DFT results

When an O atom (in C4H10AlO; bonded to C and Al, and to Zn of the surface) of the adsorbed product of the step O-H* + AlMe2(OiPr) → O-AlMe(OiPr)* + CH4 on hydroxylated wurtzite ZnO(0001), with 5.6 bridging OH per nm² (coverage 0.92 per nm²) is calculated with r2SCAN ΔSCF on r2SCAN+rVV10 geometries (remark: not checked against measurements; the slab has an unscreened polarization field; the product may have lower forms), the O 1s core-electron binding energy shift (ΔCEBE) from O bonded to both C and Al in an isolated (CH3)2AlOCH(CH3)2 molecule is -2.03 eV, the initial-state part of the O 1s shift (relative to O bonded to C and Al in gaseous AlMe2(OiPr)) is -0.55 eV and the final-state (screening) part of the O 1s shift (relative to O bonded to C and Al in gaseous AlMe2(OiPr)) is -1.48 eV. When H in an interstitial position paired with H in an interstitial position (H<sub>i</sub>–H<sub>i</sub>) in hexagonal La<sub>2</sub>O<sub>3</sub> (P-3m1) (charge 0, atom: O with 4 La at 2.33 to 2.46 Å, 2.4 Å from the defect) is calculated with HSE06 ΔSCF on r2SCAN geometries (remark: such values missed their lab check), the O 1s XPS chemical shift vs. the equivalent site in the defect-free crystal is -0.06 eV and the O 1s core-level shift with respect to the site-averaged pristine bulk value is 0.07 eV.